| crystal | symmetry | system | method | shortest B-Ti distance [Å] | distance of B from the nearest ideal N site (a vacated one) [Å] |
|---|---|---|---|---|---|
| Ti2AlN | #194 | B at a vacancy trap on the N sublattice, B in 6-fold Ti coordination | r2SCAN | 2.13 | 0.00 |